Crystal; Symmetry; System; Theory; Remark; Result; lab value
Sn₅S₃Te₂; C2/m, #12; -; r2SCAN; -; mean distance from the Sn site to its 6 nearest neighbours 3.038 Å; -
D022 tantalum trialuminide; I4/mmm, #139; -1% equibiaxial strain in (001); r2SCAN; -; calculated band gap 0.00 eV; unstrained TaAl3 (I4/mmm): band gap 0 eV (metallic, no gap)
TiTaMnNi; F4̄3m, #216; -; r2SCAN+SOC; -; "density of states within about 0.2 eV of the Fermi level 1.077 states/eV per atom; mean Fermi velocity 2.761 10⁵ m/s"; -
Al2AsSb; R3m; +0.5% uniaxial strain along [11-20]; PBEsol; without LO-TO splitting; top optical phonon 355 cm⁻¹; -